Simulation summary

r²SCAN gives Ba1 Mn1 P2 Rh1 (I4̄m2, no. 119) an elastic constant C33 of 112.4 GPa, an elastic constant C44 of 41.25 GPa, a Poisson's ratio (Hill average) of 0.263, a longitudinal speed of sound in a polycrystal of 5.123 km/s, a transverse speed of sound in a polycrystal of 2.905 km/s and an elastic Debye temperature of 359.2 K.
optB88-vdW predicts that As4 O3 S1 (P1, no. 1) (remark: doubtful: it includes the strain energy of another functional's geometry) has an energy of mixing from AsS and AsO in the C2/m structure of 32.51 meV/atom.
HSE predicts that Cu substituting for Ni in Rb2NiF4 (I4/mmm) (1 in 4) has a calculated gap between filled and empty levels of 3.976 eV, a net spin moment of the cell of 1 μB and a largest spin moment on one atom of 1.785 μB.
GGA-PBEsol gives the (110) face of Mg1 Pd2 Sc3 (P4/mmm, no. 123) (7.1 Å film) (remark: doubtful) a density of states within about 0.2 eV of the Fermi level of 0.965 states/eV per atom.
rVV10 predicts that a 2D sheet of Sb6 Se4 Te5 (C2/m, no. 12) (1 layer) has a hole mass (harmonic mean over directions) of 0.326 m_e.
PET-OMat-S+D3(BJ) (machine-learned potential) gives Ca3 Si2 Sr1 (Pmc2₁, no. 26) an elastic Debye temperature of 326.0 K.
GGA-PBEsol gives a P-on-N substitution (P_N) in Co2 Fe1 In1 N1 (P4/mmm, no. 123) (1 in 6) a substitution energy of 0.77 eV.
HSE12s predicts that the (010) face of Al2 As4 Ba2 Sr1 (C2/m, no. 12) (8.3 Å film) (remark: doubtful: it includes the strain energy of another functional's geometry) has a surface energy of 0.83 J/m².